DFT results

BaSrSiSe4 [P21/m]; r2SCAN+rVV10; average volume per atom: 28.8 Å³ per atom